Computed values

monoclinic SnGe<sub>6</sub>C in Cm by HISS → calculated energy gap 0.00 eV
trigonal B<sub>3</sub>N<sub>2</sub>As in P3m1, at 6 GPa by r2SCAN meta-GGA → a 2.822 Å, c-axis lattice parameter 7.049 Å, crystallographic density D<sub>x</sub> 4.622 g/cm3, mean nearest-neighbour (NN) spacing 1.624 Å, distance from arsenic to the closest atom in its first coordination shell 1.880 Å, largest As–ligand distance in the first coordination shell 2.049 Å
trigonal HgCd<sub>3</sub>Se<sub>4</sub> in P3m1, on the lattice of Cd3HgS4 by RS-DDH → calculated energy gap 1.24 eV
monoclinic NiCo<sub>2</sub>Ba<sub>6</sub>Ge<sub>3</sub> in Cm by GGA-PBEsol → cell volume per atom 33.7 Å3/atom
tetragonal Cu<sub>4</sub>Ag in I4/m by r2SCAN meta-GGA (remark: without LO-TO splitting) → highest phonon wavenumber at q = 0 (without LO–TO splitting) 213 cm⁻¹
Y2ZrN3 in P-3m1, at 12 GPa by DFT-LDA → N(E) within ~0.2 eV of E<sub>F</sub> 0.179 states/eV per atom
LiAg in Fd-3m by TM → N(E) within ~0.2 eV of E<sub>F</sub> 0.345 states/eV per atom
monoclinic VMg<sub>3</sub>O<sub>4</sub> in P2/c, -1.2% biaxial strain in the (100) plane by r2SCAN+rVV10 → cell volume per atom 9.2 Å3/atom
cubic La<sub>2</sub>MgY in Fm-3m by optB88-vdW → minimum optical phonon frequency ω<sub>min</sub> at the Γ point (imaginary modes negative) 87.53 cm⁻¹
orthorhombic InSc<sub>6</sub>N<sub>7</sub> in Immm by MACE-MPA-0 (machine-learned potential) → cell volume per atom 11.7 Å3/atom
monoclinic SnSi<sub>4</sub>O<sub>9</sub> in C2 by GW (G₀W₀@PBEsol) → calculated minimum vertical band gap 5.331 eV
tetragonal In<sub>2</sub>SbSe in P4/mmm, on the lattice of In2SbTe by TM → N(E) within ~0.2 eV of E<sub>F</sub> 0.360 states/eV per atom, average band velocity magnitude at E<sub>F</sub> 8.982 10⁵ m/s